r2SCAN+rVV10 run on Ba3Al3P5 (barium aluminum phosphide) [R-3c, no. 167] finished: formation energy from the elements = -1.12 eV per atom
r2SCAN0 run on AlTa2O6 (aluminum tantalum oxide) [Cmmm, no. 65] finished: formation energy from the elements = -3.11 eV per atom
DFT (r2SCAN) run on CuLaOS [P4/nmm, no. 129] finished: formation energy from the elements = -2.27 eV per atom
r2SCAN+rVV10 run on TiFeSb (titanium iron antimonide) [F-43m, no. 216] finished: formation energy from the elements = -0.36 eV per atom
DFT (r2SCAN) run on Ti6O2N [P-31m, no. 162] finished: formation energy from the elements = -1.79 eV per atom
DFT (r2SCAN) run on BaLi2SiTe4 [I-42m, no. 121] finished: formation energy from the elements = -1.06 eV per atom
DFT (r2SCAN) run on AgZn2AlO4 (silver zinc aluminum oxide) [I-42m, no. 121] finished: formation energy from the elements = -1.81 eV per atom
DFT (r2SCAN) run on ZnInAlO4 [Cmcm] finished: formation energy from the elements = -2.25 eV per atom
PBE0 run on ZnSrB2O5 [C2, no. 5] finished: formation energy from the elements = -2.52 eV per atom
DFT (r2SCAN) run on D019 Ti3In [P63/mmc] finished: formation energy from the elements = -0.18 eV per atom
r2SCAN+rVV10 run on YInTe3 [R3m] finished: formation energy from the elements = -0.97 eV per atom
DFT (r2SCAN) run on Mg3Nb2O8 [Cmce] finished: formation energy from the elements = -2.95 eV per atom
r2SCAN+rVV10 run on La2ZnBi4 [P-4m2] finished: formation energy from the elements = -0.78 eV per atom
DFT (r2SCAN) run on ZrGeO4 [I41/amd] finished: formation energy from the elements = -2.78 eV per atom
r2SCAN+rVV10 run on CsSbAsS4 [P-1, no. 2] finished: formation energy from the elements = -0.60 eV per atom
DFT (r2SCAN) run on intermetallic TaZn2Al [P4/mmm, no. 123] finished: formation energy from the elements = -0.21 eV per atom
DFT (r2SCAN) run on Ba2ZnAs2 [Ibam] finished: formation energy from the elements = -1.17 eV per atom
DFT (r2SCAN) run on Sr7SnB6O18 [R-3, no. 148] finished: formation energy from the elements = -2.95 eV per atom
r2SCANh run on ScB3O6 [C2, no. 5] finished: formation energy from the elements = -2.90 eV per atom
DFT (r2SCAN) run on Sc3ZrB8 (scandium zirconium boride) [P6/mmm, no. 191] finished: formation energy from the elements = -0.94 eV per atom
DFT (r2SCAN) run on CdZn4O5 [I-4m2] finished: formation energy from the elements = -1.52 eV per atom
hybrid DFT (HSE06) run on CdZn3Se4 [Pmn21] finished: formation energy from the elements = -0.84 eV per atom
hybrid DFT (HSE06) run on cubic Rb2GeF6 [Fm-3m, no. 225] finished: formation energy from the elements = -2.88 eV per atom
DFT (r2SCAN) run on SrCa2Zn4 [Immm] finished: formation energy from the elements = -0.24 eV per atom